Relaxed structures from a DFT study of interstitial H near the interface of HfO2 on GaN(0001)

They can include metastable forms and reference structures, such as a clean host or a free molecule. Learned potentials proposed many of the starting structures, and made any amorphous part.

A periodic cell (Ga75H5Hf36N75O73, charge +1), relaxed in r2SCAN:
264
Lattice="11.4785 0 0 -0.4415 11.47 0 0.3635 -0.1144 23.3649" pbc="T T T"
N 8.932 2.613 0.044
N 6.717 0.429 0.073
N 5.778 3.406 0.051
N 2.563 4.001 0.119
N 10.956 4.737 0.133
N 4.876 6.4 0.11
N 10.245 7.884 0.103
N 0.984 10.262 0.117
N 0.567 1.603 0.161
N 1.827 7.048 0.178
N 6.993 8.643 0.197
N 4.156 9.354 0.2
N 3.654 0.995 0.331
N 8 5.653 0.265
N 9.323 10.937 0.317
Ga 4.37 4.587 0.726
Ga 0.543 8.447 0.732
Ga 8.806 9.091 0.727
Ga 8.479 0.856 0.784
Ga 5.386 1.643 0.847
Ga 10.712 2.92 0.799
Ga 7.547 3.801 0.776
Ga 1.24 5.274 0.814
Ga 9.821 6.117 0.834
Ga 5.832 10.087 0.84
Ga 2.791 10.606 0.761
Ga 2.236 2.216 0.894
Ga 6.623 6.871 0.947
Ga 3.554 7.625 0.914
Ga -0.347 11.402 0.985
N 8.459 0.766 2.747
N 7.566 3.817 2.747
N 4.436 4.578 2.719
N 0.501 8.397 2.721
N 8.871 9.138 2.724
N 5.368 1.545 2.782
N 2.259 2.26 2.825
N 10.666 3.005 2.774
N 1.343 5.319 2.769
N 9.766 6.104 2.783
N 6.653 6.858 2.849
N 3.569 7.624 2.832
N 5.815 9.977 2.793
N 2.722 10.671 2.752
N -0.385 11.42 2.88
Ga 6.7 0.276 3.424
Ga 3.602 0.982 3.406
Ga 8.893 2.537 3.411
Ga 5.787 3.334 3.395
Ga 2.687 4.06 3.408
Ga 11.07 4.799 3.42
Ga 8.008 5.588 3.434
Ga 4.88 6.334 3.441
Ga 1.785 7.106 3.413
Ga 10.211 7.896 3.394
Ga 7.12 8.667 3.417
Ga 4.048 9.423 3.414
Ga 0.972 10.146 3.431
Ga 9.298 10.914 3.414
Ga 0.492 1.753 3.464
N 6.689 0.231 5.369
N 3.592 0.982 5.359
N 0.486 1.755 5.405
N 8.888 2.52 5.375
N 5.793 3.301 5.351
N 2.694 4.055 5.368
N 11.079 4.808 5.383
N 7.999 5.584 5.386
N 4.899 6.343 5.385
N 1.801 7.101 5.375
N 10.203 7.877 5.363
N 7.119 8.639 5.373
N 4.035 9.396 5.37
N 0.942 10.151 5.385
N 9.313 10.917 5.369
Ga 8.45 0.73 6.015
Ga 5.361 1.502 5.978
Ga 2.265 2.258 5.99
Ga 10.646 3.033 6.041
Ga 7.561 3.796 6.003
Ga 4.463 4.561 6.002
Ga 1.365 5.32 6.021
Ga 9.767 6.096 6.02
Ga 6.666 6.861 6.02
Ga 3.57 7.617 6.012
Ga 0.481 8.372 6.026
Ga 8.878 9.14 6.03
Ga 5.798 9.911 6.008
Ga 2.712 10.666 6.002
Ga 11.081 11.428 6.002
N 5.371 1.475 7.922
N 2.267 2.247 7.939
N 4.472 4.551 7.948
N 2.705 10.656 7.95
N 11.521 -0.034 7.958
N 8.452 0.706 7.97
N 10.653 3.03 8.017
N 7.568 3.781 7.957
N 1.369 5.31 7.993
N 9.761 6.084 7.986
N 6.66 6.853 7.984
N 3.565 7.604 7.977
N 0.47 8.363 7.988
N 8.874 9.136 7.99
N 5.789 9.89 7.959
Ga 3.606 0.975 8.546
Ga 5.791 3.256 8.548
Ga 6.679 0.192 8.591
Ga 0.515 1.734 8.6
Ga 8.872 2.485 8.591
Ga 2.716 4.022 8.566
Ga 7.988 5.575 8.598
Ga 4.891 6.331 8.614
Ga 1.804 7.1 8.621
Ga 4.03 9.388 8.605
Ga 0.928 10.164 8.567
Ga 9.335 10.908 8.643
Ga 11.079 4.83 8.65
Ga 10.177 7.863 8.655
Ga 7.109 8.639 8.651
N 6.688 0.164 10.54
N 3.632 0.966 10.478
N 5.794 3.229 10.48
N 2.749 3.991 10.512
N 0.921 10.172 10.505
N 0.541 1.743 10.582
N 8.867 2.455 10.565
N 7.966 5.559 10.553
N 4.861 6.318 10.589
N 1.778 7.09 10.614
N 10.163 7.855 10.62
N 7.096 8.642 10.61
N 4.013 9.385 10.563
N 9.356 10.904 10.609
N 11.087 4.834 10.669
Ga 5.392 1.457 11.149
Ga 2.352 2.215 11.136
Ga 10.643 3.007 11.076
Ga 7.529 3.759 11.07
Ga 0.443 8.426 11.122
Ga 2.689 10.678 11.101
Ga 11.555 -0.049 11.239
Ga 8.426 0.639 11.184
Ga 4.506 4.493 11.163
Ga 1.456 5.245 11.15
Ga 6.652 6.857 11.168
Ga 3.551 7.626 11.204
Ga 9.685 6.097 11.317
Ga 5.753 9.905 11.287
Ga 8.857 9.134 11.363
O 10.536 2.789 12.935
O 7.477 3.654 12.943
H 8.833 9.227 12.914
O 2.508 10.943 12.907
O 5.416 1.23 12.965
O 2.504 2.206 13.048
O 4.779 4.167 12.997
O 2.084 5.244 12.953
O 6.399 6.821 13.019
O 0.59 8.622 13.002
O 0.325 0.063 13.106
O 8.306 0.572 13.109
O 9.238 6.21 13.103
O 3.377 7.834 13.095
O 5.613 9.858 13.149
Hf 8.761 2.431 13.928
Hf 1.519 7.028 13.853
Hf 0.628 1.938 13.953
Hf 3.942 0.822 14.103
Hf 6.433 5.054 14.142
Hf 5.141 8.007 14.192
Hf 1.134 10.186 14.336
Hf 3.353 4.35 14.409
O 11.432 5.949 14.681
O 4.708 5.999 14.674
Hf 6.922 11.043 14.673
O 1.481 3.463 15.049
Hf 9.437 6.097 15.022
O 6.797 8.936 15.018
O 8.905 4.068 15.098
O 2.883 10.624 15.292
O 1.376 0.777 15.399
O 10.385 1.839 15.36
O 2.396 5.97 15.393
O 5.546 0.346 15.544
O 7.691 1.656 15.517
O 3.88 2.438 15.471
O 1.432 8.261 15.486
O 7.442 6.224 15.617
O 11.167 10.001 15.734
O 5.961 4.058 15.88
O 8.546 10.685 15.864
O 4.2 8.433 16.078
Hf 0.733 4.898 16.289
O 9.652 7.811 16.306
Hf 11.074 0.248 16.651
Hf 6.007 2.161 16.732
Hf 7.868 8.88 16.67
Hf 9.464 3.044 16.927
O 10.119 5.091 16.901
Hf 4.159 10.41 16.852
Hf 2.83 7.209 16.966
Hf 2.501 2.248 17.128
O 6.219 10.156 17.145
O 2.614 4.417 17.186
Hf 11.404 8.567 17.187
O 4.771 6.098 17.344
O 0.191 3.299 17.383
Hf 6.851 5.347 17.448
O 0.697 6.548 17.532
O 7.611 3.378 17.609
O 3.599 0.549 17.756
H 5.152 6.883 17.802
O 1.049 1.002 17.892
O 6.871 7.483 17.943
O 1.984 8.919 17.881
O 9.942 1.378 18.034
O 4.408 2.824 18.137
O 10.673 10.216 18.167
O 6.169 0.931 18.389
O 8.212 9.565 18.675
Hf 3.797 4.72 18.834
Hf 10.445 5.73 18.849
O 8.468 5.825 18.756
O 4.411 9.859 18.849
O 3.056 6.719 19.002
O 10.459 7.733 19.117
Hf 11.586 2.264 19.228
O 5.838 4.838 19.221
Hf 6.4 10.554 19.157
O 2.116 3.057 19.312
O 10.179 3.784 19.493
Hf 4.37 1.087 19.665
Hf 7.912 7.601 19.734
Hf 2.839 8.937 19.722
Hf 9.682 10.5 19.919
O 8.385 0.172 20.411
O 11.381 0.604 20.392
O 6.448 8.917 20.445
O 2.413 10.726 20.428
O 5.564 2.49 20.715
O 5.751 0.033 20.769
O 1.304 5.215 20.884
O 1.374 7.923 20.872
O 3.878 4.729 20.954
O 10.033 5.942 21.017
O 9.056 8.771 21.003
O 4.017 7.921 21.081
O 2.896 1.55 21.221
O 7.967 3.451 21.207
Hf 6.166 4.393 21.166
O 6.885 6.447 21.16
O 11.202 9.877 21.207
O 11.657 2.895 21.282
Hf 10.853 7.866 21.331
Hf 7.136 1.328 21.493
Hf 2.123 3.416 21.465
Hf 2.645 6.481 21.509
Hf 1.45 -0.041 21.636
Hf 10.003 3.969 21.621
Hf 5.773 8.03 22.073
H 8.261 5.774 22.638
H 3.985 0.979 22.679
H 9.777 10.832 22.669

A periodic cell (Ga75H5Hf36N75O73, net moment 1 μB), relaxed in r2SCAN:
264
Lattice="11.4785 0 0 -0.4415 11.47 0 0.3635 -0.1144 23.3649" pbc="T T T"
N 6.73 0.425 0.113
N 0.585 1.636 0.137
N 8.906 2.6 0.059
N 5.776 3.39 0.079
N 4.888 6.394 0.136
N 1.841 7.048 0.144
N 10.262 7.88 0.093
N 0.997 10.269 0.11
N 2.561 3.992 0.154
N 10.94 4.737 0.165
N 7.007 8.64 0.203
N 4.162 9.349 0.203
N 3.657 0.996 0.325
N 8.005 5.648 0.271
N 9.335 10.943 0.323
Ga 4.362 4.581 0.731
Ga 0.565 8.443 0.705
Ga 8.827 9.088 0.711
Ga 2.797 10.607 0.747
Ga 8.486 0.85 0.81
Ga 10.693 2.922 0.786
Ga 7.544 3.8 0.784
Ga 1.245 5.29 0.797
Ga 9.823 6.128 0.84
Ga 5.845 10.084 0.839
Ga 5.387 1.632 0.86
Ga 2.25 2.222 0.909
Ga 3.54 7.609 0.901
Ga 6.633 6.869 0.954
Ga -0.327 11.415 0.958
N 4.446 4.576 2.728
N 0.516 8.397 2.71
N 8.888 9.138 2.718
N 2.738 10.671 2.746
N 8.473 0.763 2.768
N 5.377 1.541 2.795
N 2.271 2.255 2.838
N 10.674 3.001 2.772
N 7.576 3.817 2.758
N 1.353 5.323 2.767
N 9.774 6.107 2.789
N 3.579 7.622 2.827
N 5.828 9.972 2.794
N 6.667 6.857 2.856
N -0.368 11.426 2.861
Ga 6.711 0.271 3.424
Ga 3.612 0.977 3.41
Ga 8.905 2.538 3.414
Ga 5.797 3.333 3.396
Ga 2.695 4.063 3.403
Ga 11.083 4.799 3.406
Ga 8.02 5.588 3.437
Ga 4.89 6.334 3.434
Ga 1.796 7.106 3.405
Ga 10.229 7.899 3.385
Ga 7.138 8.668 3.41
Ga 4.06 9.419 3.404
Ga 0.986 10.146 3.413
Ga 9.32 10.912 3.406
Ga 0.502 1.753 3.459
N 6.708 0.228 5.369
N 3.61 0.979 5.36
N 0.505 1.754 5.402
N 8.906 2.52 5.378
N 5.81 3.299 5.352
N 2.712 4.054 5.366
N 11.097 4.808 5.374
N 8.018 5.583 5.388
N 4.917 6.342 5.381
N 1.819 7.102 5.37
N 10.224 7.876 5.356
N 7.139 8.638 5.369
N 4.053 9.394 5.364
N 0.961 10.151 5.372
N 9.336 10.915 5.362
Ga 8.471 0.726 6.006
Ga 5.38 1.501 5.971
Ga 2.285 2.258 5.987
Ga 10.668 3.035 6.034
Ga 7.577 3.794 6.001
Ga 4.481 4.56 5.998
Ga 1.383 5.32 6.011
Ga 9.789 6.095 6.012
Ga 6.684 6.86 6.012
Ga 3.588 7.615 6.003
Ga 0.501 8.372 6.017
Ga 8.9 9.138 6.021
Ga 5.816 9.909 6
Ga 2.729 10.663 5.996
Ga 11.104 11.426 5.993
N 11.548 -0.037 7.947
N 5.395 1.473 7.911
N 2.295 2.246 7.937
N 4.497 4.548 7.943
N 2.727 10.654 7.944
N 8.478 0.702 7.96
N 10.683 3.032 8.008
N 7.587 3.778 7.954
N 1.392 5.311 7.981
N 9.788 6.083 7.978
N 6.683 6.851 7.973
N 3.59 7.6 7.968
N 0.496 8.361 7.978
N 8.902 9.133 7.979
N 5.814 9.889 7.952
Ga 3.636 0.973 8.544
Ga 5.809 3.249 8.549
Ga 6.702 0.196 8.579
Ga 0.542 1.73 8.592
Ga 8.903 2.485 8.572
Ga 2.739 4.027 8.561
Ga 11.108 4.832 8.648
Ga 8.014 5.575 8.584
Ga 4.915 6.328 8.61
Ga 1.829 7.097 8.615
Ga 7.137 8.635 8.635
Ga 4.053 9.384 8.592
Ga 0.951 10.16 8.562
Ga 9.364 10.905 8.63
Ga 10.205 7.861 8.651
N 6.718 0.169 10.525
N 3.673 0.963 10.473
N 8.906 2.458 10.539
N 5.814 3.212 10.481
N 2.778 4.002 10.501
N 7.996 5.556 10.533
N 4.041 9.38 10.546
N 0.946 10.165 10.496
N 0.573 1.736 10.568
N 4.893 6.315 10.581
N 1.812 7.087 10.598
N 10.195 7.854 10.614
N 7.13 8.636 10.59
N 9.39 10.9 10.592
N 11.123 4.839 10.664
Ga 7.557 3.753 11.034
Ga 8.463 0.645 11.143
Ga 2.388 2.221 11.111
Ga 10.682 3.009 11.061
Ga 0.48 8.416 11.127
Ga 2.716 10.675 11.085
Ga 11.587 -0.054 11.241
Ga 5.422 1.444 11.195
Ga 4.535 4.49 11.168
Ga 1.493 5.25 11.17
Ga 6.684 6.851 11.16
Ga 3.58 7.622 11.199
Ga 5.786 9.901 11.24
Ga 9.712 6.094 11.312
Ga 8.888 9.133 11.348
O 10.591 2.801 12.915
O 7.506 3.629 12.892
H 8.853 9.238 12.9
O 2.511 10.943 12.877
O 5.457 1.133 13.011
O 2.543 2.241 12.993
O 4.824 4.164 12.992
O 2.136 5.257 12.968
O 6.447 6.813 13.004
O 0.638 8.597 12.996
O 0.331 0.052 13.11
O 8.343 0.592 13.059
O 9.234 6.227 13.083
O 3.416 7.841 13.081
O 5.676 9.869 13.1
Hf 0.715 1.928 13.915
Hf 8.812 2.443 13.889
Hf 1.562 7.021 13.913
Hf 6.503 5.034 14.121
Hf 3.924 0.748 14.158
Hf 5.157 7.977 14.185
Hf 1.187 10.164 14.338
Hf 3.418 4.359 14.439
Hf 6.817 11.074 14.521
O 4.756 5.998 14.641
O 11.431 5.969 14.658
O 1.487 3.448 15.042
O 8.834 4.115 15.027
Hf 9.413 6.19 15.02
O 6.786 9.022 15.025
O 1.789 0.817 15.202
O 3.006 10.465 15.222
O 10.422 1.855 15.338
O 3.994 2.427 15.431
O 2.441 5.952 15.449
O 7.679 1.695 15.459
O 1.391 8.29 15.491
O 5.58 0.252 15.592
O 7.405 6.279 15.639
O 5.929 4.048 15.813
O 11.235 10.152 15.752
O 8.475 10.753 15.917
O 4.233 8.328 16.012
Hf 0.719 4.902 16.273
O 9.658 7.92 16.258
Hf 10.788 0.244 16.672
Hf 6.012 2.135 16.722
Hf 7.882 8.97 16.666
O 10.014 5.216 16.802
Hf 9.364 3.143 16.872
Hf 4.147 10.254 16.91
Hf 2.539 2.104 16.953
Hf 2.962 7.142 17.122
O 2.499 4.204 17.186
Hf -0.002 8.611 17.17
O 6.149 9.984 17.307
O 11.406 3.483 17.446
Hf 6.586 5.376 17.419
O 4.576 5.841 17.379
O 0.683 6.55 17.496
O 0.886 1.162 17.643
O 7.522 3.447 17.578
O 3.549 0.458 17.674
O 1.995 8.936 17.899
O 9.787 1.463 18.016
O 6.622 7.497 18.007
H 5.72 7.87 18.044
O 10.607 10.241 18.142
O 4.339 2.69 18.165
O 6.242 0.945 18.378
O 8.387 6.018 18.594
Hf 10.369 5.785 18.746
O 8.217 9.511 18.704
Hf 3.711 4.584 18.824
O 4.368 10.253 19.029
O 10.564 7.772 19.103
Hf 11.512 2.35 19.184
O 2.86 6.514 19.16
Hf 6.45 10.607 19.243
O 5.791 4.769 19.265
O 1.917 3.192 19.421
O 10.117 3.903 19.537
Hf 4.386 0.927 19.64
Hf 2.93 8.91 19.705
Hf 7.917 7.58 19.853
Hf 9.702 10.487 19.936
O 11.481 0.574 20.238
O 8.454 0.186 20.446
O 2.413 10.706 20.435
O 6.435 8.909 20.455
O 5.587 2.44 20.746
O 5.853 0.046 20.863
O 9.858 6.055 20.947
O 1.399 7.976 20.851
O 3.775 4.649 20.977
O 9.072 8.757 21.027
O 4.046 7.876 21.073
O 2.888 1.559 21.154
O 7.956 3.497 21.242
Hf 6.094 4.343 21.171
O 1.098 5.22 21.153
O 6.858 6.434 21.19
O 11.503 2.826 21.288
Hf 10.902 7.849 21.302
O 11.173 9.89 21.252
Hf 2.603 6.421 21.397
Hf 1.989 3.365 21.522
Hf 1.46 -0.039 21.588
Hf 7.192 1.372 21.55
Hf 9.975 4.064 21.611
Hf 5.748 8.017 22.101
H 8.237 5.768 22.647
H 3.996 0.998 22.673
H 9.776 10.843 22.674

A periodic cell (Ga75H5Hf36N75O73, charge -1), relaxed in r2SCAN:
264
Lattice="11.4785 0 0 -0.4415 11.47 0 0.3635 -0.1144 23.3649" pbc="T T T"
N 8.899 2.571 0.046
N 6.74 0.416 0.132
N 0.572 1.61 0.146
N 5.796 3.375 0.07
N 2.567 3.977 0.134
N 4.9 6.378 0.12
N 1.844 7.042 0.133
N 10.262 7.873 0.087
N 0.994 10.259 0.112
N 10.931 4.73 0.151
N 7.003 8.633 0.21
N 4.167 9.341 0.208
N 3.657 0.986 0.317
N 8.005 5.645 0.274
N 9.334 10.928 0.324
Ga 4.373 4.566 0.71
Ga 0.568 8.432 0.695
Ga 8.823 9.077 0.7
Ga 2.797 10.594 0.737
Ga 8.49 0.831 0.825
Ga 10.689 2.905 0.761
Ga 7.561 3.791 0.774
Ga 1.249 5.281 0.768
Ga 9.821 6.123 0.835
Ga 5.845 10.077 0.839
Ga 5.39 1.619 0.856
Ga 2.241 2.21 0.886
Ga 6.631 6.862 0.947
Ga 3.547 7.596 0.882
Ga -0.332 11.396 0.961
N 4.446 4.561 2.712
N 1.352 5.308 2.746
N 0.515 8.385 2.703
N 8.885 9.127 2.713
N 2.736 10.662 2.74
N 8.473 0.75 2.78
N 5.373 1.53 2.793
N 2.268 2.242 2.821
N 10.67 2.989 2.758
N 7.576 3.805 2.752
N 9.773 6.096 2.783
N 3.579 7.607 2.814
N 5.827 9.963 2.797
N 6.665 6.845 2.851
N -0.373 11.411 2.863
Ga 6.706 0.261 3.426
Ga 3.608 0.967 3.404
Ga 0.5 1.741 3.447
Ga 8.904 2.529 3.411
Ga 5.795 3.322 3.389
Ga 2.693 4.048 3.387
Ga 11.083 4.786 3.391
Ga 8.017 5.575 3.43
Ga 4.888 6.318 3.422
Ga 1.795 7.091 3.391
Ga 10.227 7.889 3.374
Ga 7.136 8.655 3.406
Ga 4.057 9.406 3.393
Ga 0.986 10.135 3.405
Ga 9.319 10.896 3.408
N 5.802 3.288 5.346
N 10.218 7.867 5.342
N 6.7 0.221 5.371
N 3.604 0.969 5.357
N 0.501 1.742 5.392
N 8.898 2.511 5.375
N 2.706 4.039 5.351
N 11.093 4.795 5.36
N 8.011 5.568 5.381
N 4.912 6.324 5.368
N 1.814 7.088 5.358
N 7.135 8.624 5.365
N 4.047 9.383 5.353
N 0.958 10.141 5.362
N 9.333 10.902 5.362
Ga 8.468 0.714 6.003
Ga 5.371 1.494 5.977
Ga 2.279 2.247 5.988
Ga 10.663 3.021 6.022
Ga 7.566 3.781 6.003
Ga 4.47 4.545 5.995
Ga 1.38 5.303 6.003
Ga 9.783 6.085 5.996
Ga 6.675 6.845 6.007
Ga 3.587 7.601 5.988
Ga 0.495 8.365 6.003
Ga 8.897 9.125 6.018
Ga 5.809 9.897 5.991
Ga 2.724 10.652 5.992
Ga 11.102 11.415 5.991
N 5.382 1.469 7.919
N 2.288 2.231 7.94
N 4.478 4.532 7.938
N 3.593 7.586 7.944
N 5.808 9.879 7.939
N 2.719 10.64 7.939
N 11.104 11.422 7.944
N 8.476 0.689 7.954
N 10.672 3.016 7.988
N 7.565 3.765 7.959
N 1.386 5.293 7.97
N 9.776 6.079 7.954
N 6.668 6.835 7.968
N 0.482 8.362 7.956
N 8.898 9.121 7.975
Ga 6.696 0.186 8.566
Ga 3.625 0.953 8.557
Ga 0.531 1.719 8.593
Ga 8.893 2.475 8.564
Ga 5.781 3.247 8.577
Ga 2.731 4.009 8.587
Ga 11.088 4.82 8.62
Ga 8.008 5.565 8.574
Ga 4.898 6.302 8.616
Ga 1.822 7.099 8.574
Ga 10.203 7.849 8.649
Ga 7.13 8.622 8.619
Ga 4.046 9.368 8.582
Ga 0.945 10.15 8.576
Ga 9.365 10.893 8.631
N 6.716 0.16 10.504
N 3.663 0.932 10.488
N 8.892 2.452 10.525
N 5.768 3.221 10.518
N 2.749 3.976 10.533
N 7.99 5.548 10.518
N 1.804 7.107 10.514
N 4.042 9.361 10.528
N 0.942 10.162 10.514
N 0.555 1.726 10.563
N 11.073 4.829 10.606
N 4.872 6.276 10.584
N 10.194 7.842 10.614
N 7.129 8.62 10.567
N 9.394 10.891 10.594
Ga 7.536 3.747 11.014
Ga 8.461 0.638 11.127
Ga 2.368 2.186 11.136
Ga 10.67 3.007 11.052
Ga 1.428 5.277 11.1
Ga 6.667 6.832 11.124
Ga 0.487 8.4 11.135
Ga 2.718 10.64 11.119
Ga 5.42 1.429 11.184
Ga 3.562 7.595 11.171
Ga 5.786 9.886 11.209
Ga 11.589 -0.054 11.278
Ga 4.475 4.477 11.299
Ga 9.7 6.082 11.316
Ga 8.883 9.12 11.339
O 1.873 5.385 12.845
O 10.586 2.815 12.907
O 7.482 3.632 12.861
H 8.844 9.218 12.889
O 2.611 10.772 12.942
O 8.362 0.598 13.027
O 5.515 1.115 13.002
O 2.528 1.962 13.006
O 6.479 6.778 12.963
O 3.449 7.796 13.041
O 0.661 8.57 13.01
O 0.388 0.072 13.14
O 4.724 4.205 13.148
O 9.256 6.198 13.106
O 5.717 9.861 13.062
Hf 8.789 2.436 13.875
Hf 1.63 6.991 13.912
Hf 0.712 2.035 13.957
Hf 3.966 0.734 14.114
Hf 6.586 5.069 14.1
Hf 5.183 8.025 14.155
Hf 1.14 10.133 14.355
Hf 6.836 11.081 14.498
O 4.913 6.111 14.741
O 1.609 3.603 14.849
O 11.457 6.006 14.759
O 8.771 4.127 14.998
Hf 3.731 4.417 14.973
Hf 9.463 6.137 15.047
O 6.803 9.009 15.036
O 10.316 1.899 15.311
O 7.618 1.723 15.419
O 2.792 10.708 15.396
O 5.599 0.201 15.543
O 1.335 0.966 15.525
O 3.938 2.272 15.55
O 2.514 6.026 15.474
O 1.378 8.322 15.571
O 7.44 6.196 15.656
O 11.122 10.11 15.703
O 5.73 4.038 15.784
O 4.134 8.462 15.834
O 8.445 10.814 15.856
Hf 0.804 4.872 16.267
O 9.585 7.847 16.308
Hf 11.064 0.351 16.657
Hf 5.962 2.084 16.724
Hf 7.92 9.093 16.66
Hf 9.357 3.089 16.848
O 10.109 5.039 16.822
O 2.681 4.182 17.039
Hf 4.14 10.233 16.982
Hf 2.478 2.071 17.129
Hf 2.928 7.353 17.147
O 0.201 3.212 17.246
Hf 11.405 8.619 17.165
O 6.145 10.001 17.338
Hf 6.583 5.429 17.405
O 4.566 5.914 17.351
O 7.486 3.469 17.479
O 0.618 6.494 17.552
O 3.601 0.493 17.763
O 1.018 0.949 18.003
O 9.875 1.477 18.005
O 6.623 7.526 18.002
H 5.721 7.923 18.034
O 1.721 8.918 18.079
O 10.544 10.277 18.09
O 4.38 2.723 18.233
O 6.299 0.98 18.385
O 8.37 6.016 18.565
Hf 10.351 5.845 18.716
O 8.201 9.548 18.724
Hf 3.752 4.658 18.788
O 2.876 6.558 19.147
O 10.433 7.83 19.111
O 4.397 10.362 19.098
Hf 11.54 2.329 19.195
O 1.966 3.239 19.325
O 5.802 4.824 19.258
Hf 6.464 10.653 19.269
O 10.213 3.932 19.435
Hf 4.424 0.977 19.677
Hf 2.983 8.966 19.668
Hf 7.937 7.634 19.804
Hf 9.71 10.51 19.92
O 11.399 0.617 20.346
O 8.474 0.226 20.453
O 6.44 8.935 20.457
O 2.414 10.74 20.459
O 5.659 2.492 20.748
O 1.376 7.986 20.835
O 5.898 0.103 20.916
O 9.895 6.059 20.917
O 3.783 4.688 20.951
O 2.907 1.597 21.143
O 4.043 7.91 21.086
O 9.057 8.794 21.052
O 8.027 3.57 21.227
Hf 6.152 4.388 21.155
O 1.096 5.231 21.152
O 6.894 6.469 21.17
O 11.186 9.902 21.231
O 11.581 2.865 21.263
Hf 10.894 7.881 21.293
Hf 2.58 6.474 21.354
Hf 2.076 3.415 21.462
Hf 1.452 -0.029 21.591
Hf 7.244 1.416 21.581
Hf 10.062 4.108 21.564
Hf 5.764 8.019 22.076
H 8.249 5.752 22.645
H 4.009 0.981 22.666
H 9.769 10.844 22.675
